DFT results

We ran r²SCAN on Ag substituting for Ir in Ca2La2Ir in P2/m (1 in 6) and found that its lattice constant a is 5.663 Å, its lattice constant b is 5.660 Å, its lattice constant c is 5.912 Å, its mean distance from the doped site to its 6 nearest neighbours is 3.016 Å and its change in volume per atom is 2.317 %.
When a Pb atom occupying a Ba lattice site in monoclinic BaH₂Sn₂O₄ in #11 (1 in 4) is calculated with r²SCAN, the lattice constant a is 7.239 Å, the lattice constant b is 5.740 Å, the lattice constant c is 7.589 Å, the mean distance from the doped site to its 5 nearest neighbours is 2.578 Å and the change in volume per atom is -1.160 %.
We ran HSE on monoclinic Ba₂SrCaSe₄ in #10 and found that its lattice constant a is 7.801 Å, its lattice constant b is 4.505 Å and its lattice constant c is 7.819 Å.
We ran r²SCAN on an In atom occupying a Ga lattice site in monoclinic CsGaS₃ in #14 (1 in 8) and found that its lattice constant a is 7.667 Å, its lattice constant b is 12.65 Å, its lattice constant c is 6.525 Å, its mean distance from the doped site to its 4 nearest neighbours is 2.466 Å and its change in volume per atom is 1.348 %.
When an As atom occupying a N lattice site (next to 4 In and 2 Sc) in orthorhombic YSc₂In₃N₆ in #47 (1 in 24) is calculated with r²SCAN, the lattice constant a is 3.307 Å, the lattice constant b is 4.753 Å, the lattice constant c is 9.924 Å, the mean distance from the doped site to its 6 nearest neighbours is 2.545 Å and the change in volume per atom is 3.273 %.
We ran r²SCAN on SnGe8Si3 in P3m1 and found that its lattice constant a is 4.010 Å and its lattice constant c is 19.85 Å.
When a Zn atom occupying a Cu lattice site in cubic TiCoCuAl in #216 (1 in 8) is calculated with r²SCAN, the lattice constant a is 5.888 Å, the mean distance from the doped site to its 8 nearest neighbours is 2.577 Å and the change in volume per atom is 0.455 %.
We ran HSE on trigonal Pb₆STe₅ in #164 and found that its lattice constant a is 4.542 Å, its lattice constant c is 22.26 Å, its density is 7.990 g/cm³, its mean distance to the nearest neighbour is 3.196 Å and its shortest distance between two atoms is 3.050 Å.
We ran r²SCAN on an In atom occupying a Sr lattice site in tetragonal CsSrBi in #129 (1 in 8) and found that its lattice constant a is 5.712 Å, its lattice constant c is 9.090 Å, its mean distance from the doped site to its 4 nearest neighbours is 3.285 Å and its change in volume per atom is -2.313 %.
We ran r²SCAN on a Nb atom occupying a Ti lattice site in orthorhombic TiMoAuAl in #47 (1 in 8) and found that its lattice constant a is 3.437 Å, its lattice constant b is 4.106 Å, its lattice constant c is 4.436 Å, its mean distance from the doped site to its 12 nearest neighbours is 2.851 Å and its change in volume per atom is 0.521 %.
When a Hg atom occupying an Al lattice site (next to 8 Cu and 4 Mn) in tetragonal MnCu₄ZnAl₂ in #123 (1 in 8) is calculated with GGA-PBEsol, the lattice constant a is 3.989 Å, the lattice constant c is 6.394 Å, the mean distance from the doped site to its 12 nearest neighbours is 2.718 Å and the change in volume per atom is 1.780 %.
When monoclinic Ge₂Si in #10 is calculated with HSE, the lattice constant a is 6.841 Å, the lattice constant b is 3.956 Å, the lattice constant c is 9.681 Å, the density is 4.395 g/cm³, the mean distance to the nearest neighbour is 2.392 Å and the β of the conventional cell is 90.04 °.
When BaFe2B2O7 in R32 is calculated with r²SCAN (remark: not the ground state), the lattice constant a is 5.147 Å and the lattice constant c is 25.59 Å.
We ran r²SCAN on cubic Fr₂SiCl₆ in #225 and found that its lattice constant a is 10.47 Å.
When tetragonal CsRbOsO₄ in #82 is calculated with HSE, the lattice constant a is 6.742 Å, the lattice constant c is 8.552 Å, the density is 4.038 g/cm³, the mean distance to the nearest neighbour is 2.100 Å and the shortest distance between two atoms is 1.763 Å.
When rhombohedral Y₄Zn₃Sn in #166 is calculated with r²SCAN, the lattice constant a is 5.096 Å and the lattice constant c is 25.24 Å.
When tetragonal Sc₂RuNi in #123 is calculated with r²SCAN, the lattice constant a is 3.200 Å, the lattice constant c is 6.232 Å, the density is 6.496 g/cm³, the mean distance to the nearest neighbour is 2.744 Å and the shortest distance between two atoms is 2.740 Å.
When rhombohedral Mo₂SSe₂Te in #160 is calculated with r2SCAN+rVV10, the lattice constant a is 3.329 Å and the lattice constant c is 39.38 Å.
When a Rh atom occupying a Cu lattice site in tetragonal Pt₂CuAl in #123 (1 in 8) is calculated with r²SCAN, the lattice constant a is 3.944 Å, the lattice constant c is 3.562 Å, the mean distance from the doped site to its 12 nearest neighbours is 2.715 Å and the change in volume per atom is 0.738 %.
When KMnF3 in I4/mcm is calculated with r²SCAN, the lattice constant a is 5.873 Å and the lattice constant c is 8.396 Å. In experiments on it, a = 5.885, c = 8.376 Å (tetragonal, below Tc1, 95 K).
When monoclinic Al₆PAs₄Sb in #6 is calculated with r²SCAN, the lattice constant a is 7.013 Å, the lattice constant b is 4.048 Å and the lattice constant c is 9.922 Å.
When BiCoO3 in Pnma is calculated with HSE, the lattice constant a is 5.407 Å, the lattice constant b is 7.527 Å, the lattice constant c is 5.292 Å, the density is 9.743 g/cm³, the mean distance to the nearest neighbour is 2.008 Å and the shortest distance between two atoms is 1.927 Å.
We ran r²SCAN on S substituting for B in Mn5B2Ge in Fmmm (1 in 8) and found that its lattice constant a is 8.002 Å, its lattice constant b is 8.150 Å, its lattice constant c is 10.77 Å, its mean distance from the doped site to its 9 nearest neighbours is 2.305 Å and its change in volume per atom is 2.376 %.
When Hg substituting for Ga (next to 1 Ga and 3 Se) in In2Ga2Se3Te in P1 (1 in 8) is calculated with r2SCAN+D3(BJ), the lattice constant a is 4.013 Å, the lattice constant b is 6.937 Å, the lattice constant c is 8.553 Å, the mean distance from the doped site to its 4 nearest neighbours is 2.720 Å and the change in volume per atom is 0.050 %.